DFT results

At the GGA-PBE level, a neutral Si-site vacancy (VSi) in ordered Pt2Ge0.5Si0.5 (space group C2/m) (24-atom cell) shows a density of states N(E) averaged over approximately EF ± 0.4 eV of 0.352 states/eV per atom.
According to GGA-PBE, a neutral La-on-Gd antisite defect (LaGd) in LaGdH6 (space group R-3m) (32-atom cell) has a density of states N(E) averaged over approximately EF ± 0.4 eV of 0.105 states/eV per atom, a spin polarization around the Fermi energy of -80.30 %, a total spin moment per cell of 20.78 μ_B and a maximum local spin moment of 6.717 μ_B.
At the PBE+D3(BJ) level, a Sc-on-Nb substitution (ScNb) in NbWS4 (space group P-6m2) (1 in 4) (remark: doubtful: the average over energy may be far from the value at the Fermi level itself, and can even change the other way) shows a density of states N(E) averaged over approximately EF ± 0.4 eV of 0.273 states/eV per atom.
According to RPBE, NiRuSi4 (space group P4/mmm) has a density of states N(E) averaged over approximately EF ± 0.4 eV of 0.343 states/eV per atom.
According to DFT-LDA, a neutral C-site vacancy (VC) in KMo2AgC2 (space group P-6m2) (24-atom cell) has a density of states N(E) averaged over approximately EF ± 0.4 eV of 0.677 states/eV per atom.
At the GGA-PBEsol level, HfTiN (space group Cmmm) shows a density of states N(E) averaged over approximately EF ± 0.4 eV of 0.476 states/eV per atom.
At the r2SCAN meta-GGA level, an O-on-N substitution (ON) (next to 2 Hf and 4 Zr) in ordered Hf0.75Zr0.25N (space group P4/mmm) (1 in 16) shows a density of states N(E) averaged over approximately EF ± 0.4 eV of 0.320 states/eV per atom.
According to rSCAN, CsCl-type cobalt monosilicide has a density of states N(E) averaged over approximately EF ± 0.4 eV of 0.317 states/eV per atom, a spin polarization around the Fermi energy of -35.25 % and a maximum local spin moment of 0.969 μ_B.
According to r²SCAN+rVV10, a sheet of TaMoSe2S2 has a density of states N(E) averaged over approximately EF ± 0.4 eV of 0.466 states/eV per atom and an alloy formation energy referenced to the corresponding TaMoSe4 and TaMoS4 sheets of -3.980 meV atom⁻¹.
According to GGA-PBEsol, a Na-on-Ca substitution (NaCa) in Ca3NbO4 (space group Pm-3m) (1 in 12) has a density of states N(E) averaged over approximately EF ± 0.4 eV of 0.379 states/eV per atom.
At the PBE+D3(BJ) level, a neutral interstitial F atom (F_i) in NbMoS4 (space group Pmma) (24-atom cell) shows a density of states N(E) averaged over approximately EF ± 0.4 eV of 0.528 states/eV per atom.
At the DFT-LDA level, Ge substituting for Si (site 4 of 4) in TiTaSi4 (space group Amm2) (8.33% Ge) shows a density of states N(E) averaged over approximately EF ± 0.4 eV of 0.437 states/eV per atom.
At the DFT-LDA level, Pd5InP (space group P4/mmm) shows a density of states N(E) averaged over approximately EF ± 0.4 eV of 0.210 states/eV per atom.
At the optB88-vdW level, TaWSe2Te2 (space group P3m1) (under +2% of biaxial strain in the (0001) plane) (remark: doubtful) shows a density of states N(E) averaged over approximately EF ± 0.4 eV of 0.405 states/eV per atom.
At the WC level, ordered PtSi0.5Ge0.5 (space group Pmc21) shows a density of states N(E) averaged over approximately EF ± 0.4 eV of 0.252 states/eV per atom.
According to GGA-PBE, a neutral Si-site vacancy (VSi) in ordered Sn0.125Ge0.75Si0.125 (space group P3m1) (32-atom cell) has a density of states N(E) averaged over approximately EF ± 0.4 eV of 0.207 states/eV per atom.
At the GGA-PBEsol level, a neutral Ta-site vacancy (VTa) in TaWN2 (space group Imm2) (32-atom cell) shows a density of states N(E) averaged over approximately EF ± 0.4 eV of 0.234 states/eV per atom.
According to GGA-PBEsol, GaAlNAs (space group R3m) has a density of states N(E) averaged over approximately EF ± 0.4 eV of 0.156 states/eV per atom.
At the vdW-DF-cx level, a Br-on-Se substitution (BrSe) (next to 3 Ti) in TiSnSe4 (space group P-3m1) (1 in 16) shows a density of states N(E) averaged over approximately EF ± 0.4 eV of 0.295 states/eV per atom.
According to GGA-PBE, Ti2NbTa2C5 (space group C2/m) has a density of states N(E) averaged over approximately EF ± 0.4 eV of 0.320 states/eV per atom.
At the DFT-LDA level, HgBa2CuO4 (space group P4/mmm) shows a density of states N(E) averaged over approximately EF ± 0.4 eV of 0.119 states/eV per atom.
At the GGA-PBE level, ScInAlAs3 (space group P3m1) shows a density of states N(E) averaged over approximately EF ± 0.4 eV of 0.320 states/eV per atom.
According to GGA-PBEsol, P substituting for Sn in Si4Ge3Sn (space group P3m1) (1 in 4) has a density of states N(E) averaged over approximately EF ± 0.4 eV of 0.154 states/eV per atom.
At the rSCAN level, Hf2TiN3 (space group I4/mmm) shows a density of states N(E) averaged over approximately EF ± 0.4 eV of 0.346 states/eV per atom.